We ran r2SCAN ΔSCF on r2SCAN+rVV10 geometries on a C atom (in a molecule with no bond to the surface; bonded to 3 H and S) of intact adsorbed MeSO3H on SiO₂(101) (α-cristobalite, single SiOH: 4.9 nm⁻²) (coverage 0.61 × 10¹⁴ cm⁻²) (remark: not checked against measurements) and found that its core-level C 1s binding-energy shift (relative to C bonded to 3 H and S in gaseous MeSO3H) is -0.85 eV, its initial-state part of the C 1s shift (relative to C bonded to 3 H and S in gaseous MeSO3H) is -0.04 eV and its final-state (screening) part of the C 1s shift (relative to C bonded to 3 H and S in gaseous MeSO3H) is -0.81 eV.